{"compound": "Ag(111) on top of TeO2(100)", "method": "r2SCAN+rVV10", "remark": "this method failed a lab check: a work of adhesion's change between two substrates", "work of separation [J/m²]": 0.370, "work of adhesion (at most twice the metal's surface energy) [J/m²]": 0.371, "contact angle [degrees]": 134}
{"compound": "FeSi(110) deposited on CdTe(110)", "method": "r2SCAN+rVV10", "work of separation [J/m²]": 1.59, "shortest distance across [Å]": 2.56, "interface dipole [eV]": 1.01}